Simulation summary

Sc10Sn3Sb3 (P-62m), neutral Sb vacancy, 32-atom cell, from the pure elements by r2SCAN meta-GGA → defect formation enthalpy ΔHf 4.17 eV
Ba1 Co1 La1 Mg2 (P4/mmm, No. 123), neutral antisite La on the Mg sublattice (La_Mg), 30-atom supercell, elemental reference states by PET-OMat-S (machine-learned potential) → defect formation enthalpy ΔHf 0.49 eV
Cr5 W4 (I4/mmm, No. 139), neutral missing Cr atom (v_Cr) (14-fold site), in the chromium-rich limit, using a cell of 27 atoms by HSE06 hybrid DFT (remark: doubtful: it includes the strain energy of another functional's geometry) → defect formation enthalpy ΔHf 2.60 eV
Ca2 Fe1 La1 O6 (R-3, No. 148), neutral interstitial H atom (H_i), 40-atom supercell, elemental reference states by HSE06 hybrid DFT (remark: not the ground state; doubtful: it includes the strain energy of another functional's geometry) → defect formation enthalpy ΔHf -1.50 eV